compound & symmetry & theory & lowest optical phonon frequency at Γ (imaginary shown as negative) [cm-1] \\
\hline
SrCa2CuSi2O8 & P-3m1 & MACE-MPA-0 (machine-learned potential) & -164.2 \\
ordered TiGa0.75Al0.25 & Pmm2 & GGA-PBEsol & 68.13 \\
C10H12Br2CuN4O2 & P-1 & r2SCAN+D3(BJ) & 35.84 \\
Mg4PdHg2 & R-3m & HISS & 46.20 \\